Calculated properties

Formula, System, Theory, Remark, Result
ligand redistribution SiHCl3(g) + SiH4(g) → SiH2Cl2(g) + SiH3Cl(g), -, ωB97M-V//ωB97X-D3(BJ), -, Eckart tunnelling factor κ at 100 °C for the highest TS 1.1; Eckart tunnelling factor κ at 200 °C for the highest TS 1; Eckart tunnelling factor κ at 300 °C for the highest TS 1; Eckart tunnelling factor κ at 400 °C for the highest TS 1
amorphous In-Zn oxide (In:Zn = 2:1), "In atom (bonded to 5 O; 2.71 Å from the defect) at interstitial H (charge -1; as H on metal; nearest metals Zn at 1.6 Å, Zn at 2.4 Å, In at 2.7 Å, In at 3.3 Å and In at 3.4 Å)", LAK on r2SCAN geometries, "such values missed their lab check, which had only other elements; a learned potential made the glass; usually not the lowest form at this charge; the sign means little, as η is near 1", ¹¹⁵In quadrupolar coupling constant C_Q 220 MHz